[r2SCAN+rVV10] CsHf2N5Zr2 (R-3m): shear modulus μ = 98 GPa, elastic modulus (E) = 248 GPa
[DFT (PBEsol)] NiPt3Si4 (P2_1/m): shear modulus μ = 82 GPa, elastic modulus (E) = 215 GPa
[DFT (r2SCAN)] BCNb (Cmcm): shear modulus μ = 204 GPa, elastic modulus (E) = 496 GPa
[DFT (r2SCAN)] Gd3O6Y (R-3): shear modulus μ = 59 GPa, elastic modulus (E) = 155 GPa
[DFT (PBEsol)] HLiO9S2Sr2 (P1): shear modulus μ = 25 GPa, elastic modulus (E) = 63 GPa
[DFT (r2SCAN)] Ge2Rh2Zn (P-3m1): shear modulus μ = 38.9 GPa, elastic modulus (E) = 108 GPa
[r2SCAN+U] Ag4MoO5 (I-4): shear modulus μ = 7 GPa, elastic modulus (E) = 19 GPa
[r2SCAN+rVV10] Au4Cu2Pd3Sn (Cmmm): shear modulus μ = 44 GPa, elastic modulus (E) = 122 GPa
[r2SCAN+rVV10] L12 GeNi3: shear modulus μ = 102 GPa, elastic modulus (E) = 267 GPa
[DFT (r2SCAN)] Ga4O5 (C2/m): shear modulus μ = 47 GPa, elastic modulus (E) = 127 GPa
[r2SCAN+rVV10] thallium(I) metaborate (R-3c): shear modulus μ = 9 GPa, elastic modulus (E) = 24 GPa
[DFT (r2SCAN)] NbO6TiY (P2_1/c): shear modulus μ = 79 GPa, elastic modulus (E) = 205 GPa
[DFT (PBEsol)] O6Sn4Ti (P-42_1c): shear modulus μ = 13 GPa, elastic modulus (E) = 35 GPa
[r2SCAN+U] barium zinc oxide (P3_121): shear modulus μ = 36 GPa, elastic modulus (E) = 97 GPa
[DFT (r2SCAN)] Co3Ga5Ni4 (Pmm2): shear modulus μ = 57 GPa, elastic modulus (E) = 154 GPa
[r2SCAN+rVV10] La2NO (I4_1/amd): shear modulus μ = 71 GPa, elastic modulus (E) = 182 GPa
[r2SCAN+D4] Lu6Te15Y4 (C2/m): shear modulus μ = 17 GPa, elastic modulus (E) = 43 GPa
[DFT (r2SCAN)] LaPt (P63/mmc): shear modulus μ = 23 GPa, elastic modulus (E) = 64 GPa
[DFT (r2SCAN)] thorium(IV) silicate (I4_1/a): shear modulus μ = 72 GPa, elastic modulus (E) = 192 GPa
[DFT (r2SCAN)] Zn3Si5C2N6 (I-43m): shear modulus μ = 137 GPa, elastic modulus (E) = 340 GPa
[r2SCAN+rVV10] KNbTe2 (P6_3/mmc): shear modulus μ = 32 GPa, elastic modulus (E) = 79 GPa
[DFT (r2SCAN)] AlB2-type NbB2 (P6/mmm): shear modulus μ = 210 GPa, elastic modulus (E) = 510 GPa [expt.: Young's modulus 630 GPa]
[DFT (r2SCAN)] BiNi6Sb5 (P-62m): shear modulus μ = 57 GPa, elastic modulus (E) = 148 GPa
[DFT (r2SCAN)] ordered In1.5Ga0.5O3 (Pnma): shear modulus μ = 68 GPa, elastic modulus (E) = 182 GPa
[DFT (r2SCAN)] Br12Sc2Sn3 (P2_1/m): shear modulus μ = 4 GPa, elastic modulus (E) = 11 GPa
[DFT (r2SCAN)] BaCaH6KLi (F-43m): shear modulus μ = 22 GPa, elastic modulus (E) = 52 GPa
[DFT (r2SCAN)] Al2CuRh (Cmme): shear modulus μ = 102 GPa, elastic modulus (E) = 256 GPa
[DFT (r2SCAN)] ReAu3AlSi (P4/nmm): shear modulus μ = 66 GPa, elastic modulus (E) = 176 GPa
[DFT (r2SCAN)] CuReN2 (P-6m2): shear modulus μ = 116 GPa, elastic modulus (E) = 305 GPa
[DFT (r2SCAN)] O17Si9 (P3_1): shear modulus μ = 47 GPa, elastic modulus (E) = 108 GPa
[r2SCAN+rVV10] Al2GaLi3S10Si10Zn4 (C2/m): shear modulus μ = 34 GPa, elastic modulus (E) = 88 GPa
[DFT (r2SCAN)] Ag3F6Rh (C2/m): shear modulus μ = 11 GPa, elastic modulus (E) = 32 GPa